Compound & Space group & Functional & Remark & ΔHf [eV atom⁻¹] & observed \\
\hline
CsKTe & F-43m & PET-OMat-S+D3(BJ) (machine-learned potential) & - & -1.0 & - \\
Al2 B6 Sc1 & P6/mmm & PET-OMat-S (machine-learned potential) & - & -0.3 & - \\
Hf2 Ir3 Sc1 & P4/mmm & PET-OMAD-S (machine-learned potential) & - & -0.9 & - \\
Hf1 Mo2 N6 Nb3 & P3m1 & BEEF-vdW & - & -0.8 & - \\
Mg3 Se2 Te1 & I-4m2 & PET-OMat-S+D3(BJ) (machine-learned potential) & - & -1.1 & - \\
P1 Sc1 Zr1 & P4/nmm & r²SCAN & - & -1.1 & - \\
Ge1 Sn1 Zr4 & Imma & r²SCAN & - & -0.6 & - \\
Au1 K1 P1 Rb1 & P2_1/m & LDA & - & -0.5 & - \\
AlSiP & R3m & SCAN+rVV10 & - & -0.4 & - \\
Sr3N2 (strontium nitride) & C2/m & r2SCAN+D4 & - & -0.7 & Sr3N2 (phase not stated): formation enthalpy -382 kJ/mol \\
LiNbO3-type ZnPbO3 & R3c & TM & doubtful: the cell isn't fully relaxed & -1.2 & - \\
Se1 Sn5 Te4 & C2/m & PET-OMat-S (machine-learned potential) & - & -0.3 & - \\
B3 N2 P1 & Imm2 & SCAN+rVV10 & - & -0.7 & - \\
Gd1 Ge2 Li1 Pt1 & I-4m2 & HSE06 & - & -0.9 & - \\
Ba1 P4 Pd2 & I4/mmm & GGA-PBEsol & - & -0.7 & - \\
Cd1 Ge1 Se2 & P4/mmm & GGA-PBEsol & - & -0.4 & - \\
As1 Co1 Pd1 & F-43m & HSE06 & doubtful: a missing or small moment may come from starting with too little spin, or none & 0.0 & - \\
Ga1 In1 N5 Sc3 & Imm2 & GGA-PBEsol & - & -1.2 & - \\
Li2 Pb1 Ra1 Se4 & I-42m & GGA-PBEsol & - & -1.0 & - \\
SnPS3 & R-3 & mBEEF & doubtful: it includes the strain energy of another functional's geometry & -0.3 & - \\
Cd1 K2 Se4 Si1 & I-4 & rev-vdW-DF2 & - & -0.9 & - \\
Ga1 In1 P3 Sc1 & P6_3mc & r2SCAN+rVV10 & - & -0.6 & - \\
S1 Se5 Ti3 & P3m1 & HSE06+D3(BJ) & - & -1.3 & - \\
Al1 Cu1 W1 & Imma & BEEF-vdW & - & -0.1 & - \\
O6 Pd2 Ra1 Sr1 & P3m1 & r²SCAN & - & -1.6 & - \\
Ag1 Al2 I1 S3 & Cm & r²SCAN & - & -1.0 & - \\
Nb1 Sb2 Sn2 Zr1 & P4mm & GGA-PBEsol & - & -0.4 & - \\
Ti2AuB2 & Cmmm & r²SCAN & - & -0.8 & - \\
Ba1 O6 Rh2 & P-31m & r²SCAN & - & -1.3 & - \\
C6 Ge1 Si5 & R3 & LAK & doubtful: it includes the strain energy of another functional's geometry & -0.2 & - \\
As1 Ba1 H1 Mg1 & P3m1 & mBEEF & - & -0.9 & - \\
Zn3CuO4 & Pm-3m & vdW-DF-C09 & - & -1.3 & - \\